Crystal  Symmetry  Functional  Result
AuRb<sub>2</sub>P  Cmcm  r2SCAN+rVV10  density 5.47 g/cm³; energy above competing phases -56 meV/atom; cohesive energy 2.81 eV/atom
ScHgCsI<sub>6</sub>  P2/m  rev-vdW-DF2  density 4.80 g/cm³
TaI2ClF6  C2/c  r²SCAN  density 4.12 g/cm³; energy above competing phases 75 meV/atom; cohesive energy 3.93 eV/atom
Ti<sub>6</sub>CO<sub>2</sub>  P-31m  r²SCAN  density 4.94 g/cm³; energy above competing phases 50 meV/atom; cohesive energy 6.14 eV/atom; states at Fermi level 0.78 per eV per atom
Ag<sub>3</sub>K<sub>2</sub>CsAs<sub>2</sub>  R-3m  r2SCAN+rVV10  density 5.05 g/cm³; energy above competing phases -22 meV/atom; cohesive energy 2.73 eV/atom
ordered K<sub>0.25</sub>Na<sub>0.75</sub>Cl  Pm-3m  r2SCAN+rVV10  density 2.14 g/cm³; energy above competing phases 48 meV/atom; cohesive energy 3.33 eV/atom
Pd<sub>3</sub>MnN  Pm-3m  r²SCAN  density 9.20 g/cm³; energy above competing phases 317 meV/atom; cohesive energy 4.04 eV/atom; states at Fermi level 0.53 per eV per atom
LaPtN  P4/mmm  r²SCAN  density 10.55 g/cm³; cohesive energy 5.86 eV/atom; states at Fermi level 0.46 per eV per atom
MgLa<sub>2</sub>BaO<sub>5</sub>  I4/mcm  r²SCAN  density 6.21 g/cm³; energy above competing phases 28 meV/atom; cohesive energy 6.17 eV/atom
AuScGe  F-43m  r²SCAN  density 8.64 g/cm³; energy above competing phases 12 meV/atom; cohesive energy 4.54 eV/atom
Li2In3Al  Pmma  r²SCAN  density 5.11 g/cm³; energy above competing phases 80 meV/atom; cohesive energy 2.51 eV/atom; states at Fermi level 0.28 per eV per atom
HfCaCs<sub>2</sub>O<sub>4</sub>  I-4  r²SCAN  density 5.06 g/cm³; energy above competing phases 74 meV/atom; cohesive energy 5.40 eV/atom